Computed values

gaseous Hf(MeCp)Me(OMe)⁺ (singlet, cation of: methoxo(methyl)(methylcyclopentadienyl)hafnium) was studied in ωB97X-D3(BJ), where its min. Hf-C distance (centre to ligand) equals 2.191 angstrom, its longest Hf(center)–C(ligand) distance equals 2.501 angstrom, its Hf-O internuclear distance equals 1.874 angstrom, its C-Hf-MeCp angle equals 112 degrees, its C–Hf–O angle equals 105 deg and its MeCp-Hf-O angle equals 126 degrees.

Within ωB97X-D3(BJ), gaseous HfCp(NH2)⁻ (doublet, anion of: amido(cyclopentadienyl)hafnium) is found to have a min. Hf-C distance (centre to ligand) of 2.459 angstrom, a longest Hf(center)–C(ligand) distance of 2.617 angstrom, a Hf-N internuclear distance of 2.069 angstrom and a Cp(centroid)–Hf–N angle of 173 deg.

Within PBE0-D3(BJ), gaseous HfCp2Me2 is found to have a shortest center-to-ligand Hf-C distance of 2.247 angstrom, a longest Hf-C bond length, centre to ligand of 2.531 angstrom, an IAO atomic charge at the Hf center of 1.31 e and a central-atom Hf charge from Bader charge analysis of 2.19 e.

gaseous HfCpEt3 was studied in PBE0-D3(BJ), where its shortest center-to-ligand Hf-C distance equals 2.221 angstrom, its longest Hf-C bond length, centre to ligand equals 2.504 angstrom, its IAO atomic charge at the Hf center equals 1.43 e and its central-atom Hf charge from Bader charge analysis equals 2.24 e.

Within PBE0-D3(BJ), gaseous Hf(MeCp)(NEtMe)3 is found to have a shortest center-to-ligand Hf-C distance of 2.528 angstrom, a longest Hf-C bond length, centre to ligand of 2.546 angstrom, a shortest center-to-ligand Hf-N distance of 2.040 angstrom, a longest Hf-N bond length, centre to ligand of 2.055 angstrom, an IAO atomic charge at the Hf center of 1.33 e and a central-atom Hf charge from Bader charge analysis of 2.38 e.

Within PBE0-D3(BJ), gaseous HfCp2F2 is found to have a shortest center-to-ligand Hf-C distance of 2.505 angstrom, a longest Hf-C bond length, centre to ligand of 2.527 angstrom, a coordination bond length Hf-F, central atom to ligand of 1.930 angstrom, an IAO atomic charge at the Hf center of 1.60 e and a central-atom Hf charge from Bader charge analysis of 2.48 e.

gaseous HfCpMe2⁺ (singlet, cation of: (cyclopentadienyl)dimethylhafnium) was studied in ωB97X-D3(BJ), where its min. Hf-C distance (centre to ligand) equals 2.167 angstrom, its longest Hf(center)–C(ligand) distance equals 2.471 angstrom, its θ_C-Hf-C equals 102 deg and its C–Hf–Cp(centroid) equals 113 deg.

Within ωB97X-D3(BJ), gaseous HfCp2(OH)2⁺ (doublet, cation of: bis(cyclopentadienyl)dihydroxohafnium) is found to have a min. Hf-C distance (centre to ligand) of 2.462 angstrom, a longest Hf(center)–C(ligand) distance of 2.706 angstrom, a distance from the hafnium centre to a ligand oxygen atom of 1.916 angstrom, a ∠Cp–Hf–Cp of 118 deg, a smallest Cp(centroid)–Hf–O angle of 104 deg and a largest Cg–Hf–O angle (Cg = Cp ring centroid) of 113 deg.